DFT results

## Cu2ZnO4 [No. 88]
DFT-r2SCAN results
remark: doubtful
reciprocal of the direction-averaged inverse hole effective mass: 3.802 mₑ

## C14H12O8S4 [P-1], +2.4% uniaxial strain along [100]
r²SCAN+D3(BJ) results
reciprocal of the direction-averaged inverse hole effective mass: 2.251 mₑ
elastic strain energy: 0.217 meV per atom
longitudinal stress in uniaxial tension (+) or compression (−): 0.308 GPa

## ordered In0.6Ga0.4P [No. 119]
DFT (LDA) results
reciprocal of the direction-averaged inverse hole effective mass: 0.137 mₑ

## ordered MgS0.25Se0.75 [No. 38], ε_biax = +3.6% in the (001) plane
vdW-DF-cx results
reciprocal of the direction-averaged inverse hole effective mass: 0.576 mₑ